First-principles data

Formula	Case	Functional	Remark	Result
amorphous In-Zn oxide (In:Zn = 5:1)	In atom (neighbours O at 2.12, 2.14, 2.16, 2.17, 2.19 and 2.28 Å; nearest metal In at 3.13 Å; 2.7 Å from the defect) at interstitial H (charge +1; as a hydroxyl; nearest metals In at 2.6 Å, In at 2.7 Å, In at 2.7 Å, In at 2.8 Å and In at 2.8 Å)	LAK ΔSCF on r²SCAN geometries	not checked against measurements; a learned potential made the glass; without the cell's charged background, about 0.2 eV higher per unit of positive charge	In 3d core-level binding energy shift relative to the In average in the defect-free film -0.37 eV
amorphous phase of In-Ga-Zn-O with 3:2:1 cation stoichiometry	In atom (with a share of the trapped electrons; neighbours O at 2.07, 2.17, 2.20 and 2.27 Å; nearest metal In at 2.79 Å; 2.82 Å from the defect) at interstitial H (charge -1; as a hydroxyl; nearest metals Ga at 2.4 Å, In at 2.8 Å, In at 3.0 Å, In at 3.2 Å and Ga at 3.2 Å)	HSE06 ΔSCF on r²SCAN geometries	not checked against measurements; a learned potential made the glass; it may ionize in a larger cell; metals trap two of the electrons, and in HSE06 such forms are almost never as stable as charge +1; includes a lasting rearrangement of the glass; without the cell's charged background, about 0.2 eV higher per unit of positive charge	In 3d core-level binding energy shift relative to the In average in the defect-free film -0.52 eV
amorphous In-Ga-O with In:Ga = 1:1	random atom, free of defects	r²SCAN ΔSCF	not checked against measurements; a learned potential made the glass	ΔEB(In 3d) relative to the In average in the defect-free film (mean of 16 sites) -0.11 eV; XPS binding-energy shift of In 3d from the indium average in the defect-free film (lowest value among 16 sites) -0.74 eV; In 3d BE shift vs. the defect-free film's In mean (highest of 16 sites) 0.51 eV; dispersion (1 s.d.) of indium 3d core-level shifts among 16 sites 0.28 eV; In 3d BE shift vs. the defect-free film's In mean (average of the 5 sites with 5 O as bonded neighbors) 0.01 eV; In 3d BE shift vs. the defect-free film's In mean (average of the 10 sites with 6 O as bonded neighbors) -0.14 eV
amorphous In-Zn-O with In:Zn = 1:2	In atom (neighbours O at 2.06, 2.19, 2.22, 2.24 and 2.25 Å; H at 1.84 Å; nearest metal In at 3.02 Å; 1.84 Å from the defect) at an O vacancy holding two H (charge 0; as two H on metals; the missing O was bonded to 2 In and 2 Zn; nearest metals Zn at 1.9 Å, In at 2.4 Å, Zn at 2.6 Å, In at 2.8 Å and Zn at 3.0 Å)	r²SCAN ΔSCF	not checked against measurements; a learned potential made the glass	In 3d core-level binding energy shift relative to the In average in the defect-free film -0.43 eV
amorphous phase of In-Ga-Zn-O with 10:1:1 cation stoichiometry	In atom (with a share of the trapped electrons; neighbours O at 2.18, 2.19 and 2.29 Å; H at 1.86 Å; nearest metal Ga at 2.76 Å; 1.4 Å from the defect) at an O vacancy with one H 2.5 Å away (charge -1; as H on metal; the missing O was bonded to 2 In and 1 Ga; the metals nearest to the vacant site are In at 1.4 Å, Ga at 1.6 Å, In at 2.2 Å, In at 3.2 Å and In at 3.5 Å)	LAK ΔSCF on r²SCAN geometries	not checked against measurements; a learned potential made the glass; metals trap two of the electrons, and in HSE06 such forms are almost never as stable as charge +1; without the cell's charged background, about 0.2 eV higher per unit of positive charge	In 3d core-level binding energy shift relative to the In average in the defect-free film 0.07 eV
amorphous In-Ga-O with In:Ga = 2:1	In atom (neighbours O at 2.04, 2.13, 2.24, 2.27 and 2.30 Å; H at 1.84 Å; nearest metal In at 3.18 Å; 1.84 Å from the defect) at interstitial H (charge -1; as H on metal; nearest metals In at 1.8 Å, In at 2.0 Å, Ga at 2.7 Å, In at 3.5 Å and In at 3.6 Å)	HSE06 ΔSCF on r²SCAN geometries	not checked against measurements; a learned potential made the glass; usually not the lowest form at this charge; includes a lasting rearrangement of the glass; without the cell's charged background, about 0.2 eV higher per unit of positive charge	In 3d core-level binding energy shift relative to the In average in the defect-free film -0.24 eV
amorphous In-Zn-O with In:Zn = 2:1	In atom (with a share of the trapped electrons; neighbours O at 2.09, 2.14, 2.17 and 2.31 Å; nearest metal In at 2.83 Å; 2.7 Å from the defect) at interstitial H (charge -1; as a hydroxyl; nearest metals Zn at 2.4 Å, In at 2.6 Å, In at 2.7 Å, Zn at 2.8 Å and In at 2.9 Å)	r²SCAN ΔSCF	not checked against measurements; a learned potential made the glass; it may ionize in a larger cell; metals trap two of the electrons, and in HSE06 such forms are almost never as stable as charge +1; includes a lasting rearrangement of the glass; without the cell's charged background, about 0.2 eV higher per unit of positive charge	In 3d core-level binding energy shift relative to the In average in the defect-free film -0.36 eV
amorphous phase of In-Ga-Zn-O with 5:1:3 cation stoichiometry	In atom (with a share of the trapped electrons; neighbours O at 2.09, 2.09, 2.29 and 2.30 Å; nearest metal In at 2.84 Å; 2.01 Å from the defect) at an O vacancy holding one H (charge -1; as H on metal; the missing O was bonded to 2 In and 2 Zn; nearest metals In at 1.6 Å, In at 2.0 Å, Zn at 2.1 Å, Zn at 3.2 Å and Zn at 3.5 Å)	LAK ΔSCF on r²SCAN geometries	not checked against measurements; a learned potential made the glass; metals trap two of the electrons, and in HSE06 such forms are almost never as stable as charge +1; without the cell's charged background, about 0.2 eV higher per unit of positive charge	In 3d core-level binding energy shift relative to the In average in the defect-free film -0.56 eV
In₂O₃ in the amorphous phase	In atom (neighbours O at 2.08, 2.08, 2.12, 2.18 and 2.18 Å; nearest metal In at 3.24 Å; 2.55 Å from the defect) at interstitial H (charge +1; as a hydroxyl; nearest metals In at 2.5 Å, In at 2.6 Å, In at 2.7 Å, In at 2.8 Å and In at 3.0 Å)	HSE06 ΔSCF on r²SCAN geometries	not checked against measurements; a learned potential made the glass; without the cell's charged background, about 0.2 eV higher per unit of positive charge	In 3d core-level binding energy shift relative to the In average in the defect-free film 0.33 eV
amorphous In-Ga oxide (In:Ga = 3:1)	In atom (neighbours O at 2.08, 2.13, 2.14 and 2.16 Å; H at 1.85 Å; nearest metal In at 3.26 Å; 1.85 Å from the defect) at an O vacancy holding one H (charge +1; as H on metal; the missing O was bonded to 4 In; nearest metals In at 1.9 Å, In at 2.3 Å, In at 2.6 Å, In at 2.8 Å and In at 3.3 Å)	LAK ΔSCF on r²SCAN geometries	not checked against measurements; a learned potential made the glass; without the cell's charged background, about 0.2 eV higher per unit of positive charge	In 3d core-level binding energy shift relative to the In average in the defect-free film 0.39 eV